[DFT-r2SCAN] Sr₂Ag₄Zn₃In (No. 21), copper on the zinc site (Cu_Zn) (8-fold site), 1 in 9: lattice constant a = 6.340 Å, lattice constant b = 6.305 Å, lattice constant c = 11.22 Å, mean distance from the doped site to its 8 nearest neighbours = 2.913 Å, change in volume per atom = -0.587 %
[r2SCAN+rVV10] 1T-tin diselenide, zinc on the tin site (Zn_Sn), 1 in 9: lattice constant a = 3.827 Å, lattice constant c = 5.990 Å, mean distance from the doped site to its 6 nearest neighbours = 2.662 Å, change in volume per atom = -4.029 %
[DFT-r2SCAN] TaSi2 (P3112), Cr substituting for Ta, 1 in 9: lattice constant a = 4.738 Å, lattice constant c = 6.531 Å, mean distance from the doped site to its 10 nearest neighbours = 2.624 Å, change in volume per atom = -1.883 %
[DFT-r2SCAN] CaTi₂O₄ (No. 63), barium on the calcium site (Ba_Ca), 16.7% Ba: lattice constant a = 3.115 Å, lattice constant b = 9.737 Å, lattice constant c = 10.11 Å, mean distance from the doped site to its 6 nearest neighbours = 2.532 Å, change in volume per atom = 2.518 %
[DFT-PBEsol] CrTaC2 (P4/mmm): lattice constant a = 3.052 Å, lattice constant c = 4.291 Å, density = 10.68 g/cm³, mean distance to the nearest neighbour = 2.145 Å, shortest distance between two atoms = 2.145 Å
[DFT-PBEsol] Co₅Pd (No. 164): lattice constant a = 2.529 Å, lattice constant c = 24.31 Å
[r2SCAN+D3(BJ)] NbSe₂ (niobium diselenide) (No. 8): lattice constant a = 5.987 Å, lattice constant b = 3.456 Å, lattice constant c = 6.686 Å, density = 6.311 g/cm³, mean distance to the nearest neighbour = 2.597 Å, mean distance from Se to its 3 nearest neighbours = 2.598 Å; vs measured: NbSe2 (P63/mmc): density 6.3 g/cm³
[DFT-HSE06] Y2Si2O7 (P21/m), Sc substituting for Y, 1 in 8: lattice constant a = 5.029 Å, lattice constant b = 8.009 Å, lattice constant c = 7.312 Å, mean distance from the doped site to its 7 nearest neighbours = 2.265 Å, change in volume per atom = -1.725 %